Computed values

Q: What does N12 give for Pb10Mg2Te5Se6S [I4mm, tetragonal] (remark: doubtful: it includes the strain energy of another functional's geometry)?
A: The ΔH_mix relative to Pb5MgSe3S3 (P4/mmm) and Pb5MgTe3Se3 (P4/mmm) is 3.472 meV per atom.